Computed values

MnNiN2 in I-42d by MACE-MPA-0 (machine-learned potential) => formation energy -0.1 eV per atom
Li12Bi3Sb in Imm2 by PBEsol => formation energy -0.6 eV per atom
Fe5Al4Si in P4/mmm by vdW-DF2 (remark: doubtful: it includes the strain energy of another functional's geometry) => formation energy -0.3 eV per atom
CaNi4Sb2 in I4/mcm by r2SCAN+rVV10 => formation energy -0.4 eV per atom